Calculated properties

RhCl(PF3)2* → Rh(PF3)2* + Cl* on Rh(211) precovered with 7.3 CO/nm², 1.78 nm² cell / harmonic transition-state theory on rev-vdW-DF2 (remark: this method missed its lab check on clean surfaces' barriers; it may split as it lands; may be too fast, as any rise to the separated fragments isn't counted) / log10 k_fwd (s⁻¹) at 200 °C: 10.8 / log10 k_fwd (s⁻¹) at 300 °C: 11.1 / log10 k_fwd (s⁻¹) at 400 °C: 11.3
α-quartz GeO2 (P3_121), interstitial Fe, with the pure elements as reservoirs / HSE06 hybrid DFT (remark: a lower state may be missing; a hybrid suits this metal reservoir poorly; not checked against measurements) / formation energy ΔEf with the Fermi level at the center of the bandgap: -0.86 eV / thermodynamically stable charge state at EF = E_VBM + Eg/2: 2 e / E_form at the VBM (q = +3): -7.37 eV / E_form at the VBM (q = +2): -6.44 eV / E_form at the VBM (q = 0): 2.28 eV
gaseous VH(OEt)3, name: triethoxohydridovanadium / G0W0@ωB97X-D3(BJ)//ωB97X-D3(BJ) (remark: not checked against measurements) / binding energy of occupied level 1 counted down from the HOMO, degenerate levels counted once: 8.0 eV / binding energy of occupied level 2 counted down from the HOMO, degenerate levels counted once: 10.4 eV / binding energy of occupied level 3 counted down from the HOMO, degenerate levels counted once: 10.5 eV / binding energy of occupied level 4 counted down from the HOMO, degenerate levels counted once: 10.6 eV / binding energy of occupied level 5 counted down from the HOMO, degenerate levels counted once: 10.6 eV / binding energy of occupied level 6 counted down from the HOMO, degenerate levels counted once: 10.8 eV
amorphous Ga2O3, O atom (bonded to 3 Ga; 3.69 Å from the defect) at interstitial H (charge -1; as a hydroxyl; nearest metals Ga at 2.4 Å, Ga at 2.6 Å, Ga at 2.6 Å, Ga at 2.7 Å and Ga at 2.8 Å) / r2SCAN meta-GGA (remark: not checked against measurements; a learned potential made the glass; metals trap two of the electrons; includes a lasting rearrangement of the glass; without the cell's charged background, about 0.2 eV higher per unit of positive charge; with the core hole its sign may differ) / O 1s binding energy shift in the initial-state approximation, relative to the O mean in the pristine film: 0.38 eV / initial-state ΔBE(O 1s) vs. the same atom without the defect: -0.12 eV
β-Si3N4(0001) (NH2: 6.0 nm⁻², NH: 6.0 nm⁻²), etch step (*N)2SiF2 + CHF3(g) → (*N)SiF3 + *N(CHF2) (CHF3 breaking the Si-N back bond; once the site has reacted with 1 HF; the site also has a dative bond to *NH2), 1.50 nm² cell / HSE06-D3(BJ)//r²SCAN+rVV10 / theoretical E_gap (thin slab, incl. surface states, before reaction): 4.39 eV / energy of the highest occupied state of the initial slab, referenced to vacuum: -5.19 eV / slab conduction band minimum (CBM) including surface states, relative to vacuum, before reaction: -0.80 eV / theoretical thin-slab bandgap (transition state, surface states included): 1.91 eV / theoretical gap between the highest occupied and lowest unoccupied levels of the thin slab with adsorbed products, including surface states: 4.65 eV
crystalline InGaZnO4 (R3m) at a substitutional Ta doping level of 1.4×10²¹/cm³ (Ga-site fraction 11.1%), crystal with Ga and Zn in separate layers, periodic array of neutral dopants, at the undoped r2SCAN lattice, site symmetry m, no spin-orbit coupling / LAK on r²SCAN geometries (remark: not checked against measurements; another form is close in energy, and other methods may prefer it) / mean position of the second-lowest Ta d resonance in the conduction band with respect to the valence band top: 4.47 eV / bottom of the second Ta d level from the bottom in the conduction band, referenced to the valence band maximum: 4.15 eV / E_top of the second-lowest Ta d conduction-band level − E_VBM: 4.88 eV / electron filling of the second-lowest Ta d-derived level in the conduction band: 0.0 % / share on Ta of the second-lowest Ta d level in the conduction band: 61 %
bare TiN(100), C atom (bonded to 2 H, C and Ru) of intact adsorbed RuCpEt(CO)2, coverage 0.86 per nm² / r²SCAN ΔSCF on r²SCAN+rVV10 geometries (remark: its lab check passed, but had no case like this) / C 1s BE (vs. EF, one-point calibration to experiment): 284.57 eV
zinc-blende ZnS, interstitial H, charge +1, C3v symmetry, local vibrational mode: the highest of 4 found about its light atoms, mainly a stretch of S-H / r2SCAN meta-GGA / single-mode anharmonic fundamental ν01: 2529 cm^-1 / anharmonic first-overtone frequency: 4949 cm^-1 / ν_anh(0→1) with D replacing H: 1837 cm^-1 / anharmonic isotopic frequency ratio ν_H/νD: 1.376 / relative frequency shift due to anharmonicity Δν_anh/ν_harm: -4.4 %